r2SCAN on r2SCAN+rVV10 geometries gives a surface O atom (bonded to 2 Hf, and to Hf of the adsorbate; 0.8 Å below the adsorbate-free surface's top heavy atom) beside reacted Hf(NEtMe)4 (turned into C12H33HfN4 (with H from the slab, on O)) on amorphous HfO2 with 6.7 OH per nm² (coverage 0.42 per nm²) (remark: one small patch, and a learned potential made the glass; other products may be lower) a ground-state Bader charge of O of -1.33 e and a Bader charge on core-ionised O, counting the hole's positive charge of -0.80 e.
r2SCAN on r2SCAN+rVV10 geometries gives an O atom (in C3H9O4Si; bonded to O and C) of the adsorbed product of the step O-SiHMe(OEt)* + O3 → O-SiH(OEt)(OOOMe)* (earlier: SiHMe(OEt)2 binds at O-H and loses OEt as EtOH) on α-cristobalite SiO2(101) slab with single (Q3) silanols at a coverage of 4.9 nm⁻² (surface concentration Γ = 0.61 nm⁻²) (remark: the product may have lower forms) a ground-state Bader charge of O of -0.53 e.
r2SCAN meta-GGA predicts that the Mg_Zr–Hf_Zr center in monoclinic ZrO2 (charge state 0) has a net Bader charge of one oxygen atom located 3.1 Å from the centre of the defect of -1.36 e, a partial charge q from Bader analysis of one O atom 3.7 Å away from the defect center, the lower in signed value of 2 types there of -1.30 e, a q_Bader(O) at 3.7 Å from the defect centre (mean of 2 atoms, higher-valued of 2 distinct sets there) of -0.76 e, a net Bader charge of one zirconium atom located 4.2 Å from the centre of the defect of 2.64 e, a net Bader charge of one zirconium atom located 4.5 Å from the centre of the defect of 2.64 e and a net Bader charge of one zirconium atom located 4.6 Å from the centre of the defect of 2.66 e.